PBE predicts that Li2O (space group Fm-3m) has a Poisson's ratio (Hill average) of 0.169, a longitudinal speed of sound in a polycrystal of 9.263 km/s, a transverse speed of sound in a polycrystal of 5.844 km/s and an elastic Debye temperature of 946.9 K.
PBEsol gives ScYO3 (space group No. 194) a density of 4.384 g/cm³, a mean distance to the nearest neighbour of 2.167 Å, a lattice constant a of 3.566 Å, a lattice constant c of 12.51 Å and a mean distance from the Y site to its 5 nearest neighbours of 2.131 Å. Measurements on ScYO3 (perovskite, Pnma) find a density of 4.931 g/cm³ (from unit-cell volume).
PBEsol gives Pb2SnTiO6 (space group No. 38) a volume of 13.1 Å³/atom.
revPBE predicts that ordered Mg0.5Zn0.5O (space group No. 156) (remark: doubtful: it includes the strain energy of another functional's geometry) has an energy relative to the Cmmm (form 1) structure of -17.99 meV/atom.